Simulation summary

Br substituting for Cl (site 2 of 2) in Ti2HgCl4 (C2/m) (6.25% Br) was studied in HSE06+D3 (remark: doubtful: the cells may differ in a second way, such as a distortion that only some of them made, so their differences needn't come from the stated change), where its theoretical largest spacing between adjacent energy levels near the Fermi level equals 0.953 eV and its theoretical HOMO-LUMO gap equals 0.953 eV.